DFT results

SevenNet-0 (machine-learned potential) run on Hf3Zr2C2N3 in I4mm finished: lowest optical phonon at the zone centre (negative if imaginary) = 68.24 cm⁻¹
GGA-PBEsol run on Ti2CuAl4 in R3m finished: lowest optical phonon at the zone centre (negative if imaginary) = 41.29 cm⁻¹
PET-OMat-S (machine-learned potential) run on Sn3GeSi2 in Cm finished: lowest optical phonon at the zone centre (negative if imaginary) = 51.80 cm⁻¹
SevenNet-0 (machine-learned potential) run on Nb4MoGe3 in I4/mcm finished: lowest optical phonon at the zone centre (negative if imaginary) = 62.02 cm⁻¹
GGA-PBEsol run on TaPt2 in Pnma finished: lowest optical phonon at the zone centre (negative if imaginary) = 77.52 cm⁻¹
GGA-PBEsol run on Y4Ru3Ni in I4/mmm finished: lowest optical phonon at the zone centre (negative if imaginary) = 96.73 cm⁻¹
MACE-MPA-0+D3(BJ) (machine-learned potential) run on In2TeSe in P63mc finished: lowest optical phonon at the zone centre (negative if imaginary) = 13.63 cm⁻¹
MACE-MPA-0 (machine-learned potential) run on Fe3In in P63/mmc finished: lowest optical phonon at the zone centre (negative if imaginary) = 49.34 cm⁻¹
PET-OMAD-S (machine-learned potential) run on Ti3Nb2Ru5 in P2/m finished: lowest optical phonon at the zone centre (negative if imaginary) = 100.3 cm⁻¹
PET-OMAD-S (machine-learned potential) run on Nb3WMo2 in Imma finished: lowest optical phonon at the zone centre (negative if imaginary) = 114.8 cm⁻¹
GGA-PBEsol run on RbLiSnCl6 in P312 finished: lowest optical phonon at the zone centre (negative if imaginary) = 45.59 cm⁻¹
PET-OMat-S (machine-learned potential) run on Mg2LaPd2 in I4/mmm finished: lowest optical phonon at the zone centre (negative if imaginary) = 72.54 cm⁻¹
GGA-PBEsol run on AuSnAs in C2 finished: lowest optical phonon at the zone centre (negative if imaginary) = 40.05 cm⁻¹
PET-OMAD-S (machine-learned potential) run on TaRuRhGa in I-4m2 finished: lowest optical phonon at the zone centre (negative if imaginary) = 134.2 cm⁻¹
EAM (force field) run on WCo2Ni in I4/mmm (remark: doubtful: it relaxed to a cell whose proportions differ from the given one's by over 8%) finished: lowest optical phonon at the zone centre (negative if imaginary) = 126.6 cm⁻¹
MACE-MPA-0 (machine-learned potential) run on V5Cr4Zn in P4/mmm finished: lowest optical phonon at the zone centre (negative if imaginary) = 60.73 cm⁻¹
MACE-MPA-0 (machine-learned potential) run on Ba2CuZn in R3m finished: lowest optical phonon at the zone centre (negative if imaginary) = 49.19 cm⁻¹
LDA run on Y2S2Se in Immm finished: lowest optical phonon at the zone centre (negative if imaginary) = 50.48 cm⁻¹
MACE-MPA-0 (machine-learned potential) run on SrAuP in I41md finished: lowest optical phonon at the zone centre (negative if imaginary) = 49.83 cm⁻¹
GGA-PBEsol run on MnFe3PtNi3 in P4mm finished: lowest optical phonon at the zone centre (negative if imaginary) = 70.66 cm⁻¹
GGA-PBEsol run on Y2ZnGa3 in P3m1 finished: lowest optical phonon at the zone centre (negative if imaginary) = 84.43 cm⁻¹
GGA-PBEsol run on CaSc2Zn9 in C2/m finished: lowest optical phonon at the zone centre (negative if imaginary) = 88.15 cm⁻¹
MACE-MPA-0 (machine-learned potential) run on BaSrMgIn in F-43m finished: lowest optical phonon at the zone centre (negative if imaginary) = 66.29 cm⁻¹
GGA-PBEsol run on Be6NiZn in R-3m finished: lowest optical phonon at the zone centre (negative if imaginary) = 115.5 cm⁻¹